Calculated properties

GaAlSeS, freestanding sheet / DFT (PBEsol) (remark: doubtful: the cell and its end members may not have kept one structure) / energy of mixing from Al2SeS and Ga2SeS as such sheets: -23.45 meV/atom